Task: estimate the PBEsol on HSE06 geometries result for Ga on Si's site next to interstitial Fe in diamond cubic Si (space group Fd-3m) (charge +1, spin 2, about Cs symmetry, nucleus: Si with 4 Si at 2.35 to 2.42 Å and 1 Fe at 2.46 Å, 2.46 Å from the atom with the most spin, mean of 2 alike).
Answer: integrated spin magnetization in the atom's Voronoi volume 0.072 electrons

Task: estimate the DD-PBE0 on HSE06 geometries result for the vacancy-Si pair (V_C–Si_C) in 4H-SiC (4H polytype, charge +1, spin 1/2, on the quasi-cubic site of C and the quasi-cubic site of C, about C1 symmetry, nucleus: Si with 3 C at 1.84 to 1.88 Å, with the most spin).
Answer: integrated spin magnetization in the atom's Voronoi volume 0.211 electrons

Task: estimate the PBEsol on HSE06 geometries result for interstitial Ta in monoclinic HfO2 (space group P21/c) (charge -2, spin 1/2, about C1 symmetry, nucleus: Hf with 7 O at 2.04 to 2.28 Å, 3.5 Å from the atom with the most spin) (remark: this charge is never the stable one).
Answer: integrated spin magnetization in the atom's Voronoi volume 0.029 electrons